DFT results

We ran r2SCAN+rVV10 on HfF₄-adsorbed α-cristobalite SiO₂ (101) surface, 4.9 single silanol groups/nm² (associative (non-dissociative) adsorption at 0.61 nm⁻²) and found that its shortest bond from adsorbate Hf to surface O is 2.36 Å, its shortest hydrogen bond (O-H···F, from the surface's H to the acceptor) is 1.68 Å and its largest change in Hf-F bond length on adsorption is 0.083 Å.